Calculated properties

HSE06 run on V_O + N near the interface of a-SiO2 on a-InGaZnO4 (model 2), 1.2 Å into the a-InGaZnO4 from interface 1 (remark: one site in one model) finished: net spin moment, q = -1 = 0.00 Bohr magnetons, nearest-neighbor distance of the N atom, to Si, charge state -1 = 1.741 Å, IAO charge of the N atom, charge state -1 = -1.34 e
HSE06 run on Sn_Ge in free-standing puckered monolayer GeSe (remark: such sites, shapes and spins missed their lab check) finished: net magnetic moment from spin at q = 0 = 0.0 Bohr magnetons, separation between the Sn atom and its closest neighbour, Se, for q = 0 = 2.71 Å, Bader charge of Sn for the defect in charge state 0 = 0.91 e, net magnetic moment from spin at q = -2 = 0.0 Bohr magnetons, separation between the Sn atom and its closest neighbour, Se, for q = -2 = 2.73 Å, Bader charge of Sn for the defect in charge state -2 = 0.58 e
HSE06 run on Ga-site W with added H close to the a-Al2O3/a-InGa3Zn2O8 interface, 6.3 Å into the a-InGa3Zn2O8 from interface 1 (remark: one site in one model) finished: net spin moment, q = +3 = 1 Bohr magnetons, Hirshfeld spin moment of the W atom carrying the most spin, charge state +3 = 0.78 Bohr magnetons
HSE06 run on N substituting for S in free-standing monolayer 1T-ZrS2 (remark: such sites, shapes and spins missed their lab check) finished: net magnetic moment from spin at q = +2 = 1 Bohr magnetons, separation between the N atom and its closest neighbour, S, for q = +2 = 1.67 Å, Bader charge of N for the defect in charge state +2 = -1.31 e, net magnetic moment from spin at q = +1 = 0.0 Bohr magnetons, separation between the N atom and its closest neighbour, S, for q = +1 = 1.76 Å, Bader charge of N for the defect in charge state +1 = -1.44 e
HSE06 run on V_O with NH added, near the amorphous Al2O3/amorphous InGaZnO4 interface, 1.5 Å into the a-InGaZnO4 from interface 1 (remark: one site in one model) finished: net spin moment, q = +2 = 0.00 Bohr magnetons
HSE06 run on defect complex of an oxygen vacancy and an added sulfur atom near the a-HfO2/a-InGa3Zn2O8 heterointerface, 0.7 Å into the a-InGa3Zn2O8 from interface 1 (remark: one site in one model) finished: net spin moment, q = 0 = 0.00 Bohr magnetons, nearest-neighbor distance of the S atom, to Zn, charge state 0 = 2.223 Å, IAO charge of the S atom, charge state 0 = -0.63 e
HSE06 run on P on Se's site in free-standing monolayer PdSe2 (pentagonal) (remark: such sites, shapes and spins missed their lab check) finished: net magnetic moment from spin at q = +1 = 0.0 Bohr magnetons, separation between the P atom and its closest neighbour, Se, for q = +1 = 2.14 Å, Bader charge of P for the defect in charge state +1 = 0.40 e, net magnetic moment from spin at q = 0 = 1 Bohr magnetons, separation between the P atom and its closest neighbour, Se, for q = 0 = 2.23 Å, Bader charge of P for the defect in charge state 0 = 0.21 e
HSE06 run on a Si vacancy near the interface of pseudomorphic Si0.75Ge0.25 on Si(001), 2.1 Å into the Si0.75Ge0.25 from interface 1, at a site bonded to 4 Si (remark: one site in one model) finished: net spin moment, q = -1 = 1 Bohr magnetons, shortest Si–Si internuclear distance across the vacancy with defect charge q = -1 = 2.75 Å, Hirshfeld spin moment of the Si atom carrying the most spin, charge state -1 = 0.22 Bohr magnetons
HSE06 run on an N dangling bond (backed by two Si) with Se in place of the N near the interface of Si4O5N2 on Si(001), 4.5 Å into the amorphous Si4O5N2 from interface 2 (remark: one site in one model) finished: net spin moment, q = 0 = 0.00 Bohr magnetons, nearest-neighbor distance of the Se atom, to Si, charge state 0 = 2.247 Å, IAO charge of the Se atom, charge state 0 = -0.35 e
HSE06 run on V_O with 2 added H near the a-HfO2/a-InGaZn4O7 interface, 1.0 Å into the a-HfO2 from interface 1 (remark: one site in one model) finished: net spin moment, q = 0 = 0.00 Bohr magnetons
HSE06 run on Ti on Zr's site in free-standing monolayer 1T-ZrSe2 (remark: such sites, shapes and spins missed their lab check) finished: net magnetic moment from spin at q = +2 = 0.0 Bohr magnetons, separation between the Ti atom and its closest neighbour, Se, for q = +2 = 2.38 Å, Bader charge of Ti for the defect in charge state +2 = 1.74 e, net magnetic moment from spin at q = 0 = 0.0 Bohr magnetons, separation between the Ti atom and its closest neighbour, Se, for q = 0 = 2.58 Å, Bader charge of Ti for the defect in charge state 0 = 1.81 e
HSE06 run on Ga substituting for Sn in free-standing monolayer 1T-SnSe2 (remark: such sites, shapes and spins missed their lab check) finished: net magnetic moment from spin at q = 0 = 1 Bohr magnetons, separation between the Ga atom and its closest neighbour, Se, for q = 0 = 2.46 Å, Bader charge of Ga for the defect in charge state 0 = 1.15 e, net magnetic moment from spin at q = -1 = 0.0 Bohr magnetons, separation between the Ga atom and its closest neighbour, Se, for q = -1 = 2.64 Å, Bader charge of Ga for the defect in charge state -1 = 1.20 e
HSE06 run on O vacancy in the vicinity of the a-SiO2/a-Hf0.5Zr0.5O2 interface, 2.7 Å deep in the a-Hf0.5Zr0.5O2 layer measured from interface 1, bonded to 2 Hf and 1 Zr (remark: one site in one model) finished: net spin moment, q = +1 = 1 Bohr magnetons, minimum cross-vacancy Zr-Hf distance, q = +1 = 3.15 Å, Hirshfeld spin moment of the Hf atom carrying the most spin, charge state +1 = 0.26 Bohr magnetons
HSE06 run on a C dangling bond (backed by three Si) with B in place of the C near the interface of SiO2 on the polar faces of 4H-SiC, 0.9 Å into the 4H-SiC from interface 2, the C face, (000-1), of 4H-SiC against SiO2 (remark: one site in one model) finished: net spin moment, q = 0 = 0.00 Bohr magnetons, nearest-neighbor distance of the B atom, to Si, charge state 0 = 1.92 Å, IAO charge of the B atom, charge state 0 = -0.55 e
HSE06 run on P on Se's site in free-standing monolayer SnSe (puckered) (remark: a carrier spreads over the cell; such sites, shapes and spins missed their lab check) finished: net magnetic moment from spin at q = 0 = 1 Bohr magnetons, separation between the P atom and its closest neighbour, Sn, for q = 0 = 2.60 Å, Bader charge of P for the defect in charge state 0 = -1.06 e
HSE06 run on As dangling bond (backed by one As, one Ga and one In) with added Cl near the interface of Al2O3 on As-terminated In0.5Ga0.5As(001), 0.9 Å inside the In0.5Ga0.5As from interface 1, where its top As-terminated (001) surface meets Al2O3 (remark: one site in one model) finished: net spin moment, q = 0 = 0.00 Bohr magnetons, nearest-neighbor distance of the Cl atom, to As, charge state 0 = 2.239 Å, IAO charge of the Cl atom, charge state 0 = -0.18 e
HSE06 run on O vacancy close to the interface between SiO2 and the underlying Si3N4, 2-coordinated site (all Si) in amorphous SiO2, 2.6 Å away from interface 2 (remark: one site in one model) finished: net spin moment, q = +2 = 0.00 Bohr magnetons, shortest Si–Si internuclear distance across the vacancy with defect charge q = +2 = 4.33 Å
HSE06 run on V_N defect in the interface region of Al2O3 on Al0.25Ga0.75N(0001), Ga-face (0001) Al0.25Ga0.75N/Al2O3 interface 1, 4.0 Å on the Al0.25Ga0.75N side, bonded to 2 Al + 2 Ga (remark: one site in one model) finished: net spin moment, q = 0 = 1 Bohr magnetons, minimum cross-vacancy Al-Ga distance, q = 0 = 2.99 Å, Hirshfeld spin moment of the Ga atom carrying the most spin, charge state 0 = 0.21 Bohr magnetons
HSE06 run on Ru_Mo in free-standing monolayer 2H-MoSe2 (remark: such sites, shapes and spins missed their lab check) finished: net magnetic moment from spin at q = 0 = 0.0 Bohr magnetons, separation between the Ru atom and its closest neighbour, Se, for q = 0 = 2.41 Å, Bader charge of Ru for the defect in charge state 0 = 0.27 e, separation between the Ru atom and its closest neighbour, Se, for q = -1 = 2.42 Å, Bader charge of Ru for the defect in charge state -1 = 0.31 e
HSE06 run on near-interfacial C_Si defect with H incorporated in SiO2-on-Si(001), distance from interface 1 into the Si: 3.8 Å (remark: one site in one model) finished: net spin moment, q = 0 = 1 Bohr magnetons, Hirshfeld spin moment of the Si atom carrying the most spin, charge state 0 = 0.54 Bohr magnetons
HSE06 run on Sb adatom on a freestanding 1T-phase SnS2 monolayer (remark: such sites, shapes and spins missed their lab check) finished: net magnetic moment from spin at q = -1 = 0.0 Bohr magnetons, separation between the Sb atom and its closest neighbour, S, for q = -1 = 2.58 Å, vertical distance of Sb above the outermost atomic plane, charge -1 = 1.10 Å, Bader charge of Sb for the defect in charge state -1 = 0.60 e
HSE06 run on Y_Mo in free-standing monolayer 2H-MoTe2 (remark: may be a broken-symmetry spin state; such sites, shapes and spins missed their lab check) finished: net magnetic moment from spin at q = -2 = 1 Bohr magnetons
HSE06 run on single hydrogen atom adsorbed on a suspended InSe monolayer (remark: the same atoms are lower as another defect; such sites, shapes and spins missed their lab check) finished: net magnetic moment from spin at q = +1 = 0.0 Bohr magnetons, separation between the H atom and its closest neighbour, Se, for q = +1 = 1.47 Å, vertical distance of H above the outermost atomic plane, charge +1 = 1.07 Å, Bader charge of H for the defect in charge state +1 = -0.01 e, net magnetic moment from spin at q = 0 = 1 Bohr magnetons, separation between the H atom and its closest neighbour, Se, for q = 0 = 1.50 Å
HSE06 run on titanium-doped phosphorene, titanium on the phosphorus site, free-standing monolayer (remark: such sites, shapes and spins missed their lab check) finished: net magnetic moment from spin at q = -1 = 0.0 Bohr magnetons, separation between the Ti atom and its closest neighbour, P, for q = -1 = 2.36 Å, Bader charge of Ti for the defect in charge state -1 = 1.43 e
HSE06 run on O vacancy near an interface of the HfO2/SiO2/Si(001) stack, 0.1 Å into the amorphous HfO2 from interface 2, the first interface of SiO2 with HfO2, at a site bonded to 2 Hf + 1 Si (remark: one site in one model) finished: net spin moment, q = 0 = 0.00 Bohr magnetons, minimum cross-vacancy Si-Hf distance, q = 0 = 2.80 Å
HSE06 run on •Ge≡Ge3 defect near the Al2O3/Ge(001) interface, 0.5 Å above the lower Ge(001)/Al2O3 interface, in the Ge, interface 2 (remark: one site in one model) finished: net spin moment, q = +1 = 0.00 Bohr magnetons, nearest-neighbor distance of the Ge atom, to Ge, charge state +1 = 2.419 Å, IAO charge of the Ge atom, charge state +1 = 0.32 e
HSE06 run on defect complex of an oxygen vacancy and an added hydrogen atom near the a-HfO2/a-InGaZnO4 heterointerface, 0.0 Å into the a-HfO2 from interface 1 (remark: one site in one model) finished: net spin moment, q = +1 = 0.00 Bohr magnetons, nearest-neighbor distance of the H atom, to Zn, charge state +1 = 1.677 Å, IAO charge of the H atom, charge state +1 = -0.37 e
HSE06 run on an adatom of Si on free-standing monolayer 2H-WSe2 (remark: such sites, shapes and spins missed their lab check) finished: net magnetic moment from spin at q = -1 = 1 Bohr magnetons, separation between the Si atom and its closest neighbour, Se, for q = -1 = 2.29 Å, vertical distance of Si above the outermost atomic plane, charge -1 = 2.29 Å, Bader charge of Si for the defect in charge state -1 = 0.19 e
HSE06 run on interstitial H near the interface of amorphous HfO2 on amorphous In3GaZn2O8, 0.2 Å into the amorphous HfO2 from interface 1, bonded to 1 O at charge +1, bonded to 1 In + 1 Zn at charge -1 (remark: one site in one model) finished: net spin moment, q = +1 = 0.00 Bohr magnetons, nearest-neighbor distance of the H atom, to O, charge state +1 = 0.961 Å, IAO charge of the H atom, charge state +1 = 0.36 e
r2SCAN run on one Al atom incorporated in the a-SiC:H network with 42% H, in charge state 0, mean value across supercells (remark: the glass is a bond-switching model) finished: M_tot at the migration IS = 1 Bohr magnetons, nearest-neighbor distance of Al in the initial state of migration = 1.83 Å, glass strain energy at the initial minimum of the migration path = 5.24 eV
HSE06 run on O vacancy with 2 N in place of 2 O beside it near the interface of amorphous Al2O3 on amorphous InGaZn4O7, 0.1 Å into the a-Al2O3 from interface 1 (remark: one site in one model; the defect moves or rebonds away from this site) finished: net spin moment, q = +3 = 1 Bohr magnetons, Hirshfeld spin moment of the N atom carrying the most spin, charge state +3 = 0.52 Bohr magnetons
HSE06+D3(BJ) run on an O vacancy near the interface of amorphous HfO2 on monolayer WS2, 3.2 Å into the amorphous HfO2 from interface 1, at a site bonded to 3 Hf (remark: one site in one model) finished: net spin moment, q = +1 = 1 Bohr magnetons, shortest Hf–Hf internuclear distance across the vacancy with defect charge q = +1 = 3.31 Å, Hirshfeld spin moment of the Hf atom carrying the most spin, charge state +1 = 0.35 Bohr magnetons